Crystal  System  Method  Remark  Result
sublimation Ti2(OiPr)4Cl4(s) → Ti2(OiPr)4Cl4(g)  molecular crystal, space group P21/c, 2 formula units per primitive cell  r²SCAN+rVV10//rev-vdW-DF2  the same calculation in rev-vdW-DF2 missed its lab check on differences between like compounds  E_sub (no ZPE or thermal corrections) 142.4 kJ mol⁻¹; subl. enthalpy (298 K) 138.4 kJ mol⁻¹
sublimation Zn2(C7H12NS2)4(s) → Zn2(C7H12NS2)4(g) (C7H12NS2 has SMILES CC1CCN(C(=S)[S-])CC1)  molecular crystal, space group P-1, 1 formula unit per primitive cell  r²SCAN-D4//rev-vdW-DF2  the same calculation in rev-vdW-DF2 missed its lab check on differences between like compounds  E_sub (no ZPE or thermal corrections) 247.3 kJ mol⁻¹; subl. enthalpy (298 K, ΔE_static − 2RT approximation) 242.4 kJ mol⁻¹; ΔE_disp (D4 part of the static sublimation energy) 151.1 kJ mol⁻¹
solid Si2H6S (SMILES [SiH3]S[SiH3])  molecular crystal, space group Pbcn, 8 formula units per primitive cell  r²SCAN+rVV10//rev-vdW-DF2  the same calculation in rev-vdW-DF2 missed its lab check on differences between like compounds  E_sub (no ZPE or thermal corrections) 52.0 kJ mol⁻¹; subl. enthalpy (298 K) 46.5 kJ mol⁻¹
solid Cu4(hmds)2(C7H16N3)2 (C7H16N3 has SMILES CCN(CC)C(=[N-])N(C)C)  molecular crystal, space group Pc, 2 formula units per primitive cell  r²SCAN-D4//rev-vdW-DF2  the same calculation in rev-vdW-DF2 missed its lab check on differences between like compounds  E_sub (no ZPE or thermal corrections) 172.0 kJ mol⁻¹; subl. enthalpy (298 K, ΔE_static − 2RT approximation) 167.0 kJ mol⁻¹; ΔE_disp (D4 part of the static sublimation energy) 130.4 kJ mol⁻¹
solid Fe(C8H14NO)2 (C8H14NO has SMILES CC([O-])=CC(C)=NC(C)C)  molecular crystal, space group Iba2, 4 formula units per primitive cell  r²SCAN-D4//rev-vdW-DF2  the same calculation in rev-vdW-DF2 missed its lab check on differences between like compounds  E_sub (no ZPE or thermal corrections) 129.2 kJ mol⁻¹; subl. enthalpy (298 K, ΔE_static − 2RT approximation) 124.3 kJ mol⁻¹; ΔE_disp (D4 part of the static sublimation energy) 79.5 kJ mol⁻¹
solid C12H28O4Si (SMILES CC(C)O[Si](OC(C)C)(OC(C)C)OC(C)C)  molecular crystal, space group I41/a, 2 formula units per primitive cell  PBE0-D4//rev-vdW-DF2  the same calculation in rev-vdW-DF2 missed its lab check on differences between like compounds  E_sub (no ZPE or thermal corrections) 90.9 kJ mol⁻¹; subl. enthalpy (298 K) 86.4 kJ mol⁻¹; ΔE_disp (D4 part of the static sublimation energy) 105.4 kJ mol⁻¹
solid MgNb2(C2H6O)2(OEt)12 (C2H6O has SMILES CCO)  molecular crystal, space group P-1, 1 formula unit per primitive cell, an ordered model of a disordered crystal  rev-vdW-DF2  this method missed its lab check on differences between like compounds; this functional's sublimation energies depend on the pseudopotentials  E_sub (no ZPE or thermal corrections) 175.4 kJ mol⁻¹; subl. enthalpy (298 K, ΔE_static − 2RT approximation) 170.5 kJ mol⁻¹; energy required to separate the crystal into isolated molecules frozen at their crystal geometry 200.2 kJ mol⁻¹; conformational energy change from the in-crystal to the relaxed gas-phase geometry -24.7 kJ mol⁻¹
solid Zn(C9H7N2)2 (C9H7N2 has SMILES c1ccc(-c2ccc[n-]2)nc1)  molecular crystal, space group P41212, 4 formula units per primitive cell  r²SCAN-D4//rev-vdW-DF2  the same calculation in rev-vdW-DF2 missed its lab check on differences between like compounds  E_sub (no ZPE or thermal corrections) 146.8 kJ mol⁻¹; subl. enthalpy (298 K, ΔE_static − 2RT approximation) 141.8 kJ mol⁻¹; ΔE_disp (D4 part of the static sublimation energy) 81.9 kJ mol⁻¹
solid W(C5H4tBu)2O  molecular crystal, space group C2/c, 2 formula units per primitive cell, hypothetical packing copied from the Mo analogue  PBE0-D4//rev-vdW-DF2  the same calculation in rev-vdW-DF2 missed its lab check on differences between like compounds  E_sub (no ZPE or thermal corrections) 111.6 kJ mol⁻¹; subl. enthalpy (298 K, ΔE_static − 2RT approximation) 106.7 kJ mol⁻¹; ΔE_disp (D4 part of the static sublimation energy) 112.1 kJ mol⁻¹
solid Zn(C7H10N2)(acac)2 (C7H10N2 has SMILES CN(C)c1ccncc1)  molecular crystal, space group Fdd2, 2 formula units per primitive cell  r²SCAN+rVV10//rev-vdW-DF2  the same calculation in rev-vdW-DF2 missed its lab check on differences between like compounds  E_sub (no ZPE or thermal corrections) 207.3 kJ mol⁻¹; subl. enthalpy (298 K, ΔE_static − 2RT approximation) 202.3 kJ mol⁻¹
sublimation Zn(C4H7O2)2(s) → Zn(C4H7O2)2(g) (C4H7O2 has SMILES CC(C)C(=O)[O-])  chain structure, space group P21, 4 formula units per primitive cell  r²SCAN+rVV10//rev-vdW-DF2  the same calculation in rev-vdW-DF2 missed its lab check on differences between like compounds; the volume may be wrong, to judge by measurements  E_sub (no ZPE or thermal corrections) 207.4 kJ mol⁻¹; subl. enthalpy (298 K, ΔE_static − 2RT approximation) 202.4 kJ mol⁻¹
reaction Ga2Cl4H2(cr) = Ga2Cl4H2(g)  molecular crystal, space group C2/c, 2 formula units per primitive cell  rev-vdW-DF2  this method missed its lab check on differences between like compounds; this functional's sublimation energies depend on the pseudopotentials  E_sub (no ZPE or thermal corrections) 81.0 kJ mol⁻¹; subl. enthalpy (298 K) 75.9 kJ mol⁻¹; energy required to separate the crystal into isolated molecules frozen at their crystal geometry 85.7 kJ mol⁻¹; conformational energy change from the in-crystal to the relaxed gas-phase geometry -4.7 kJ mol⁻¹